DFT (PBE) gives rhombohedral MgRuO3 (magnesium ruthenium oxide) (space group R-3) (in the MgFeO3 lattice) a magnetic moment of 0.08 μB/atom.

DFT (PBE) predicts that trigonal AsMnPTi (space group P3m1) has a magnetic moment of 0.74 μB/atom.